First-principles data

When rutile-structured TiO<sub>2</sub> with 1 magnesium substituted for titanium and 1 missing oxygen atom per 8 formula units (coherent (110) epitaxy on SnO<sub>2</sub>, most stable of the configurations tested, P1, ideal rutile setting with a ≤ b) is calculated with PBEsol on r²SCAN+rVV10 geometries (remark: not checked against measurements; for one orientation of the dopants), the ⟨Z*<sub>aa</sub>⟩ of O is -2.56 e, the mean oxygen dynamical effective charge along the b axis is -2.57 e and the avg. O Born effective charge (BEC, cc component) is -2.70 e.
When hydrogen interstitial close to the amorphous Al<sub>2</sub>O<sub>3</sub>/amorphous SiO<sub>2</sub> interface (within amorphous Al<sub>2</sub>O<sub>3</sub>, 4.9 Å off interface 2, attached to 1 O in charge state q = +1, to 2 Al in charge state q = -1) is calculated with HISS (remark: one site in one model; includes a wider rearrangement of the stack; the H stays a proton, with its electrons on the stack's own atoms; not converged with the cell's size; the same calculation in HSE06 missed its lab check), the effective Hubbard correlation energy U of the defect at charge 0 is -3.60 eV.
When a surface O atom (bonded to Si, and to Si of the adsorbate; 0.1 Å above the adsorbate-free surface's top heavy atom) beside the adsorbed product of the step O-H* + Si2Cl6 → O-Si(SiCl3)Cl2* + HCl (SiCl3 = trichlorosilyl) on α-cristobalite SiO<sub>2</sub>(101) slab with single (Q3) silanols at a coverage of 4.9 nm⁻² (surface concentration Γ = 0.61 nm⁻²) is calculated with r²SCAN ΔSCF on r²SCAN+rVV10 geometries (remark: its lab check passed, but had no case like this; the product may have lower forms), the binding energy E<sub>b</sub> of the oxygen 1s level with respect to the vacuum level of the surface without adsorbates (calibrated to one measured line) is 538.22 eV, the O 1s core-level shift with respect to the substrate line is 0.25 eV, the initial-state contribution to the O 1s core-level shift relative to the substrate peak is 0.47 eV and the relaxation contribution to the O 1s chemical shift with respect to the substrate peak is -0.22 eV.
We ran ωB97M-V//ωB97X-D3(BJ) on an intermediate of the gas-phase ligand exchange Cu(Me-amd) + Al(CH3)3 → Cu(CH3) + Al(Me-amd)(CH3)2 (singlet, with both the old and the new bonds; Me-amd: N,N'-dimethylacetamidinate) (remark: not checked against measurements) and found that its enthalpy relative to the separated reactants at 298 K is -243.7 kJ/mol.
When initially clean rutile SnO<sub>2</sub>(110) with 1.6 adsorbed HCl molecules per nm² (lateral cell area of 1.29 nm²) is calculated with r²SCAN+rVV10 (remark: sensitive to the slab's thickness), the ⟨q<sub>Bader</sub>⟩ before modification, surface Sn sites taking up 1 added Cl is 2.53 e, the post-modification mean Bader charge of surface Sn bound to 1 added Cl is 2.52 e, the mean Sn–O back-bond length before modification, for back bonds that stay intact, surface Sn bonded to 1 of the added Cl is 2.035 Å and the d<sub>bb</sub>(Sn–O), mean over intact back bonds, after modification, surface Sn bonded to 1 added Cl is 2.084 Å.
When the Ba<sub>C</sub> defect in 4H-silicon carbide (Wyckoff 2b site, 4-fold coordinated by Si, mean neighbour distance 1.88 Å) is calculated with DD-RSH-CAM (remark: a charge may not be stable), the PL FWHM (300 K, hole capture, initial charge +1) is 0.30 eV.
We ran detailed balance with unit sticking on r²SCAN+rVV10//rev-vdW-DF2 on Hacac adsorbed on Si-terminated IrSi(011) (axes b < a < c) (Hacac: acetylacetone (enol)) (remark: the same calculation in rev-vdW-DF2 missed its lab check on binding energies) and found that its desorption rate constant at 200 °C, log10(k/s⁻¹) is -2.9, its desorption rate constant at 300 °C, log10(k/s⁻¹) is 0.9 and its desorption rate constant at 400 °C, log10(k/s⁻¹) is 3.6.
We ran HSE on Pd<sub>5</sub>HgP (space group P4/mmm) (r²SCAN geometry) and found that its Sharvin conductance per unit area through the (001) plane is 0.527 ×10¹⁵ S/m², its Sharvin conductance per unit area through the (100) plane is 0.479 ×10¹⁵ S/m², its Sharvin conductance per unit area through the (110) plane is 0.520 ×10¹⁵ S/m², its Sharvin conductance per unit area through the (101) plane is 0.513 ×10¹⁵ S/m² and its Sharvin conductance per unit area through the (111) plane is 0.524 ×10¹⁵ S/m².
We ran rev-vdW-DF2 on Ni(CH<sub>2</sub>CHCH<sub>2</sub>)<sub>2</sub> on Al/Ni-terminated NiAl(110) and found that its nearest-neighbor distance from adsorbate Ni to surface Ni is 2.42 Å, its d<sub>min</sub>(Ni–Al), adsorbate Ni to surface Al is 2.50 Å, its d<sub>min</sub>(C–Al), adsorbate C to surface Al is 2.10 Å, its largest Ni-C bond length inside the adsorbate is 2.29 Å and its longest intra-adsorbate C-C bond length is 1.50 Å.
We ran HSE06//r²SCAN+rVV10 on the reaction Cl(surface) + HF(g) → F(surface) + HCl(g) on Si<sub>0.5</sub>Ge<sub>0.5</sub>(100)-(2×1), with one Cl on each dimer atom, after replacing 6.5 Cl per nm² by F (lateral cell area of 1.23 nm²) (remark: r2SCAN+rVV10 missed its lab check on metals; a rebuilt layer, which a real surface needn't reach; one random arrangement of the alloy) and found that its coverage-averaged reaction energy, 0 → this coverage is -0.10 eV and its average reaction energy from 4.9 per nm² to this coverage is -0.16 eV.
We ran rev-vdW-DF2//r²SCAN+rVV10 on the reaction [C5H7O2]* + MoCp2H2 → H* + [C5H7O2]MoH(C5H5)2 (MoCp2H2 = bis(cyclopentadienyl)dihydridomolybdenum) at a full inhibitor layer of acetylacetone (enol) (bound by Hacac + NH2* → C5H7O2* + NH3; 3.4 per nm²), less one molecule per cell, on amorphous Si<sub>3</sub>N<sub>4</sub> with 4.3×10¹⁴ cm⁻² NH<sub>2</sub> and 4.3×10¹⁴ cm⁻² NH (lateral cell area: 1.16 nm²) (remark: not checked against measurements; a higher saddle may lie on the way; a spectator ligand has slipped on or left its metal; an unconfirmed saddle; its edge-sharing tetrahedra may be unusually reactive; one patch of a glass that a learned potential made; the slab has a lower form) and found that its transition-state energy referenced to the reactants at infinite separation is 3.95 eV and its surface reaction barrier starting from the adsorbed state is 4.62 eV.
When ZnCl2 adsorbed on hydroxylated α-Al2O3(0001), with 15.3 bridging OH per nm² (coverage 0.73 per nm², intact) is calculated with RPBE-D3//r²SCAN+rVV10 (remark: not checked against measurements), the adsorption energy, negative when adsorption is favourable is -1.69 eV.
When O-vacancy defect near the interface of an amorphous HfO<sub>2</sub> film on amorphous InGaZn<sub>4</sub>O<sub>7</sub> (2.9 Å into the amorphous InGaZn4O7 from interface 2, total charge 0, reaction: the O vacancy + H2 → 2 H on its cations) is calculated with r²SCAN + harmonic transition-state theory (remark: one path at one site in one model; the reactants have a lower arrangement; only H's modes are counted; no tunnelling; not checked against measurements), the forward kinetic isotope effect, k<sub>H</sub>/k<sub>D</sub>, at 125 °C is 3.8 and the forward kinetic isotope effect, k<sub>H</sub>/k<sub>D</sub>, at 400 °C is 2.6.
When the band of the O-H stretch of hydrogen-bonded OH bonded to two Hf (one mode per cell) at the reacting site after the step O-H* + O-HfCl3* → (O)2HfCl2* + HCl (earlier: HfCl4 binds at O-H and loses Cl as HCl) on hydroxylated (-111) surface of monoclinic HfO<sub>2</sub> with 2.3 terminal OH/nm² and 2.3 bridging OH/nm² (lateral cell size 1.3 nm²) is calculated with r²SCAN+rVV10 (remark: such values missed their lab check in r2SCAN+rVV10; the product may have lower forms; rough for a hydrogen-bonded group), the fundamental frequency in the Morse oscillator model is 2831 cm-1.
When off-center N on Al's site in ZrAl (space group Cmcm) is calculated with GGA-PBEsol (remark: not checked against measurements; may depend on the cell's size), the ΔE<sub>f</sub> relative to the most stable N site (Zr-rich limit set by E<sub>f</sub> = 0 for a native defect) is 1.20 eV, the ΔE<sub>f</sub> relative to the most stable N site (Al-rich limit set by E<sub>f</sub> = 0 for a native defect) is 2.34 eV and the relative formation energy of N (most stable site = 0) at chemical potentials midway between the two limits is 1.77 eV.
When polar orthorhombic (Pca21) Hf0.5Zr0.5O2 ((111) film at -2% biaxial strain, one quasi-random Hf16Zr16O64 cell) is calculated with r²SCAN+rVV10, the unit-cell volume per cation site is 32.72 Å^3, the average anion off-centering along the polar direction, relative to the fluorite sites is 0.301 Å and the σ<sub>in</sub>-plane, mean (+ tensile, − compressive) is -8.8 GPa.
When an O atom (bonded to 1 In, 1 Ga and 1 Zn at 1.82 to 2.09 Å) (the lower in coupling of 2 such) in InGaZnO<sub>4</sub> in a low-density amorphous state at 5.24 g/cm³ (defect-free, melt-quenched sample 5) is calculated with HSE06 on r²SCAN geometries (remark: such values missed their lab check; a learned potential made the glass), the ¹⁷O quadrupolar coupling constant C_Q is 4.70 MHz.
When an adlayer of acac on Ni/Si-terminated NiSi(010) (axes b < a < c) (1.16 nm² cell, acac: acetylacetonate) is calculated with rev-vdW-DF2 (remark: not checked against measurements; at best metastable in rev-vdW-DF2; a forced packing, past saturation), the adlayer energy of formation normalized per adsorbate, 5.2 adsorbates per nm², reference gases CH<sub>4</sub>, H<sub>2</sub>O and H<sub>2</sub> is 5.29 eV.
We ran r²SCAN + T-matrix and Boltzmann transport on the Ge<sub>B</sub> defect in c-boron nitride (N<sub>defect</sub> = 1e20 cm^-3, charge state +1, free-carrier scattering omitted) (remark: this method missed its lab check on dopants that give free carriers; the defect's scattering is probably a little low) and found that its lattice thermal conductivity at 300 K with a boundary scattering length of 20 nm is 56.5 W/(m K), its lattice thermal conductivity at 300 K with a boundary scattering length of 100 nm is 136 W/(m K) and its lattice thermal conductivity at 300 K with a boundary scattering length of 1000 nm is 229 W/(m K).
When Ni on W's site in free-standing monolayer 2H-WSe2 is calculated with HSE (remark: a hybrid suits the metal reservoir poorly; not checked against measurements), the formation energy of the neutral defect referenced to fcc Ni and bcc W is 3.68 eV.
We ran HSE06 on r²SCAN geometries on the recoil ejection of SiCl3 from the surface of initially bare Si(100), with buckled dimers (p(2×2)), then modified (added HCl: 6.8 per nm²) (kick along the outward normal to the group SiCl3 as a whole, which has 1 Si-Si bond to the surface and whose Si lies 1.03 Å below the highest atom, 1.18 nm² cell at 0 K) (remark: the same calculation in r2SCAN missed its lab check on differences between elements' cohesive energies) and found that its energy cost of removing a neutral SiCl<sub>3</sub> group with both fragment and surface held rigid is 2.83 eV.
When O3 adsorbed on Ir(111) precovered with 1.9 acac per nm² (1.61 nm² cell, acac: acetylacetonate) is calculated with optB88-vdW//rev-vdW-DF2 (remark: the same calculation in rev-vdW-DF2 missed its lab check on clean surfaces; an adsorbed state may be short-lived; it may split as it lands), the surface binding energy of the adsorbate, E<sub>b</sub> (negative if bound) is -2.98 eV.
When the reaction Sc-O + H2O → Sc-OH + H-O of one molecule with one Sc-O bond in amorphous Sc2O3 (at one 2.11 Å bond picked for a low transition state and for a low product, with the attacked Sc bonded to 6 O, and the leaving O to 4 Sc at angles of 101°, 104° and 113° to the bond) is calculated with r²SCAN+rVV10 (remark: this method missed its lab check on reaction energies; a learned potential made the glass; other bonds change too; the search is unsure in glasses with a metal; the attacked bond doesn't fully break), the E(product) − E(empty glass) − E(free molecule) is -0.97 eV.
We ran r²SCAN-D4//PBE0-D3(BJ) on the gas-phase reaction Ge(tBu)4 → GeH(tBu)3 + Me2C=CH2 (remark: not checked against measurements) and found that its ΔH^‡(298 K), single step is 365.2 kJ/mol.
We ran PBEsol + Boltzmann transport with a constant mean free path on MoSi2-type Ti<sub>2</sub>Zn (r²SCAN geometry) (remark: the same calculation in r2SCAN missed its lab check) and found that its ordinary Hall coefficient R<sub>0</sub> at 295 K in a weak field parallel to a (negative for electron-like carriers) is -0.793 ×10⁻¹⁰ m³/C, its weak-field ordinary Hall constant at 295 K for a c-axis field (positive if hole-like) is -1.32 ×10⁻¹⁰ m³/C and its ordinary R<sub>H</sub> at 295 K (low-field limit, directional average, negative if electron-like) is -0.970 ×10⁻¹⁰ m³/C.
When cleavage of the TaFCl–Cl bond in gas-phase TaFCl<sub>2</sub> is calculated with PBE0-D3(BJ)//ωB97X-D3(BJ) (remark: not checked against measurements; a ground state's spin is unsure), the D_0 is 4.80 eV.
When gaseous SiCl (name: chlorosilylidyne radical) is calculated with ωB97X-D3(BJ), the Si Hirshfeld charge is 0.14 e, the Cl Hirshfeld charge is -0.14 e, the Hirshfeld spin population on the Si atom is 0.89 and the Hirshfeld spin population on the Cl atom is 0.11.
When the gas-phase reaction W(OiPr)5 → W(OH)(OiPr)4 + propene is calculated with PBE0-D3(BJ) (remark: not checked against measurements), the enthalpy of reaction at 298 K is 75.3 kJ/mol and the ΔS(298 K, 1 bar) for the reaction is 186 J/(mol K).
We ran GGA-PBEsol on Pt on Au's site in Au (space group Fm-3m) (remark: this method missed its lab check) and found that its hydrostatic strain-induced shift in formation energy at ΔV/V = -1.5% is -37 meV, its hydrostatic strain-induced shift in formation energy at ΔV/V = +1.5% is 37 meV, its change in defect formation energy at -2% biaxial strain in the (111) plane is -26 meV, its change in defect formation energy at +2% biaxial strain in the (111) plane is 41 meV, its change in defect formation energy at -1% strain under uniaxial stress along [100] is 1 meV and its change in defect formation energy at +1% strain under uniaxial stress along [100] is 3 meV.
When a 6-atom Pd cluster on monolayer MoS2 (unreacted with the surface) is calculated with rev-vdW-DF2 (remark: the same calculation in r2SCAN+rVV10 missed its lab check), the energy of the heaped or upright form less the flat-lying form is 0.08 eV.
We ran ωB97M-V//ωB97X-D3(BJ) on gaseous AlMe3(OMe2) (name: (dimethyl ether)trimethylaluminium) and found that its energy change of the cation on relaxation from the neutral geometry is -1.05 eV.
We ran binary-encounter-Bethe (BEB) theory on Hartree-Fock orbitals with an ωB97M-V threshold on gaseous SnEt (name: ethyltin) (remark: not checked against measurements) and found that its electron-impact ionisation rate coefficient for Maxwellian electrons at kT = 2 eV is 1.5e-15 m³/s, its electron-impact ionisation rate coefficient for Maxwellian electrons at kT = 3 eV is 6.8e-15 m³/s, its electron-impact ionisation rate coefficient for Maxwellian electrons at kT = 5 eV is 2.8e-14 m³/s and its electron-impact ionisation rate coefficient for Maxwellian electrons at kT = 10 eV is 1e-13 m³/s.